Computed values

With transition-state theory on r2SCAN+rVV10, we obtain for one NH3 molecule in non-crystalline SiOCN with 11 atom % H (represented by Si40O40N18C10H14) (remark: not checked against measurements; the glass is a bond-switching model; may hold only below about 10^1 Pa; uncertain by an order of magnitude or more; a real film may be far more permeable) a lg P at 25 °C (permeability P in mol/(m·s·Pa), dilute permeant, median over 5 cells) of -23.9.
Calculations on anatase TiO2 with 2 Er for Ti and 1 O vacancy in 16 formula units (lowest arrangement found, stress-free, space group P1, the ideal anatase cell's axes a ≤ b) with DFT (PBEsol) (remark: not checked against measurements; the anatase cell is probably only metastable) yield a unit-cell edge length a of 3.799 Å, a cell parameter along the b axis of 3.803 Å, a c lattice parameter of 9.887 Å, a unit-cell volume per formula unit (V/Z) of 35.71 Å³ and a maximum deviation of the cell angles from 90° of 0.1 degrees.